Calculated properties

Calculations on tetragonal OsSrSi in P4/nmm, No. 129 with r2SCAN yield a density of 6.74 g/cm³, a cohesive energy of 5.33 eV/atom and a states at Fermi level of 0.31 per eV per atom.
With PBE, we obtain for orthorhombic MnPbF$_{4}$ in Cmc2$_{1}$, No. 36 a density of 5.96 g/cm³, an energy above competing phases of 16 meV/atom and a cohesive energy of 4.25 eV/atom.